When RuTeSe (P213) is calculated with r2SCAN, the r2SCAN phonon thermal conductivity in the a direction at 300 K from Boltzmann transport theory is 15.02 W/m-K, the lattice thermal conductivity along the b axis at 300 K (BTE, r2SCAN) is 15.02 W/m-K, the κ_L along c at 300 K (r2SCAN-BTE) is 15.02 W/m-K, the mean free path above which phonons carry half of the heat at 300 K (Boltzmann transport, r²SCAN) is 67.3 nm, the r2SCAN-BTE orientationally averaged lattice thermal conductivity at 300 K in the isotopically pure limit is 16.81 W/m-K and the proportion of heat-carrying phonon scattering due to four-phonon interactions in an r2SCAN BTE calculation at 300 K is 3.5 %.
We ran r2SCAN on CrMn5O8 (C2/m) (remark: without scattering by spins) and found that its r2SCAN phonon thermal conductivity in the a direction at 300 K from Boltzmann transport theory is 12.12 W/m-K, its lattice thermal conductivity along the b axis at 300 K (BTE, r2SCAN) is 12.28 W/m-K, its κ_L along c at 300 K (r2SCAN-BTE) is 12.83 W/m-K, its r2SCAN-BTE orientationally averaged lattice thermal conductivity at 300 K in the isotopically pure limit is 11.99 W/m-K and its largest eigenvalue of κ_lat (r2SCAN, phonon BTE, T = 300 K) is 13.11 W/m-K.
When Ga3CuP2Se2 (P-4m2) is calculated with r2SCAN, the r2SCAN phonon thermal conductivity in the a direction at 300 K from Boltzmann transport theory is 12.51 W/m-K, the lattice thermal conductivity along the b axis at 300 K (BTE, r2SCAN) is 12.51 W/m-K, the κ_L along c at 300 K (r2SCAN-BTE) is 6.92 W/m-K, the mean free path above which phonons carry half of the heat at 300 K (Boltzmann transport, r²SCAN) is 169.9 nm, the r2SCAN-BTE orientationally averaged lattice thermal conductivity at 300 K in the isotopically pure limit is 10.86 W/m-K and the proportion of heat-carrying phonon scattering due to four-phonon interactions in an r2SCAN BTE calculation at 300 K is 12.0 %.
We ran r2SCAN on ordered CdTe0.8S0.2 (R3m) and found that its r2SCAN phonon thermal conductivity in the a direction at 300 K from Boltzmann transport theory is 3.66 W/m-K, its lattice thermal conductivity along the b axis at 300 K (BTE, r2SCAN) is 3.66 W/m-K, its κ_L along c at 300 K (r2SCAN-BTE) is 3.51 W/m-K, its mean free path above which phonons carry half of the heat at 300 K (Boltzmann transport, r²SCAN) is 138.6 nm, its r2SCAN-BTE orientationally averaged lattice thermal conductivity at 300 K in the isotopically pure limit is 3.65 W/m-K and its proportion of heat-carrying phonon scattering due to four-phonon interactions in an r2SCAN BTE calculation at 300 K is 28.9 %.